Computed values

Hf2Co (Fd-3m), (111) surface, no spin by DFT (r2SCAN) (remark: perhaps lowered by a distortion) => E$_{surf}$ 2.01 J/m^2
TiO(SO4) (Pnma), (100) surface by DFT (r2SCAN) => E$_{surf}$ 0.48 J/m^2
(11-20)-oriented Nb$_2$Mn$_3$Ni surface (P6$_3$/mmc) by DFT (r2SCAN) => E$_{surf}$ 2.18 J/m^2
(1 1 2)-oriented K$_2$NiH$_5$ surface (P4/mmm), nonmagnetic calculation by DFT (r2SCAN) => E$_{surf}$ 0.26 J/m^2
(1 1 1)-oriented Bi$_2$GeO$_5$ surface (Cmc2$_1$) by r2SCAN+rVV10 => E$_{surf}$ 1.07 J/m^2
Ta2Be (I4/mcm), (310) surface by DFT (r2SCAN) => E$_{surf}$ 2.95 J/m^2
(1 0 3)-oriented BaCr$_2$As$_2$ surface (I4/mmm) by DFT-PBEsol => E$_{surf}$ 0.93 J/m^2
Li3Cu13 (Amm2), (001) surface by DFT (r2SCAN) => E$_{surf}$ 1.38 J/m^2
MgBeSi2P4 (I-4), (103) surface by r2SCAN+rVV10 (remark: may be polar) => E$_{surf}$ 1.18 J/m^2
wollastonite (CaSiO$_3$) (P-1), (1 0 -1) facet by DFT (r2SCAN) => E$_{surf}$ 0.89 J/m^2
(1 0 1)-oriented MnFe$_2$Co$_3$ surface (P4/mmm) by DFT (r2SCAN) => E$_{surf}$ 2.78 J/m^2
(2 1 0)-oriented Lu$_3$Os$_4$Si$_{13}$ surface (Pm-3n) by DFT (r2SCAN) (remark: perhaps lowered by a distortion) => E$_{surf}$ 1.47 J/m^2
(0 1 1)-oriented W$_2$CoB$_2$ surface (Immm), nonmagnetic calculation by DFT (r2SCAN) => E$_{surf}$ 3.98 J/m^2
(0 0 1)-oriented KBi$_5$S$_8$ surface (C2/m) by DFT (r2SCAN) => E$_{surf}$ 0.20 J/m^2
(0 1 0)-oriented EuMnO$_3$ surface (Pnma) by DFT (r2SCAN) => E$_{surf}$ 1.34 J/m^2
(1 0 1)-oriented K$_2$NaAlO$_3$ surface (Cmme) by DFT (r2SCAN) => E$_{surf}$ 0.72 J/m^2